Computed values

## gaseous TaF5(PH3)⁻, doublet, anion of: pentafluoro(phosphine)tantalum
ωB97X-D3(BJ) results
distance from the Ta centre to the nearest ligand F atom: 1.934 Å
longest center-to-ligand Ta–F distance: 1.989 Å
r(Ta-P): 2.586 Å
smallest F–Ta–F valence angle: 87 deg
maximum F–Ta–F valence angle: 175 deg
min ∠F-Ta-P: 79 deg

## gaseous TaF5(SMe2)
PBE0-D3(BJ) results
shortest Ta-F bond length (center to ligand): 1.849 Å
longest Ta-F bond length, centre to ligand: 1.890 Å
coordination bond length Ta-S, central atom to ligand: 2.716 Å
intrinsic atomic orbital charge on the central Ta: 2.14 e
q_Bader(Ta), central atom: 3.22 e

## gaseous TaF3(NH2)⁻, singlet, anion of: amidotrifluorotantalum
ωB97X-D3(BJ) results
distance from the Ta centre to the nearest ligand F atom: 1.921 Å
longest center-to-ligand Ta–F distance: 1.942 Å
r(Ta-N): 2.028 Å
smallest F–Ta–F valence angle: 92 deg
maximum F–Ta–F valence angle: 175 deg
min ∠F-Ta-N: 87 deg

## gaseous TaF4(OSiMe3)
PBE0-D3(BJ) results
shortest Ta-F bond length (center to ligand): 1.863 Å
longest Ta-F bond length, centre to ligand: 1.881 Å
coordination bond length Ta-O, central atom to ligand: 1.824 Å
intrinsic atomic orbital charge on the central Ta: 2.17 e
q_Bader(Ta), central atom: 3.20 e

## gaseous TaF5(NH3)⁺, doublet, in loosely held pieces, cation of: amminepentafluorotantalum
ωB97X-D3(BJ) results
Ta-F distance (min.): 1.836 Å
r(Ta-N): 4.554 Å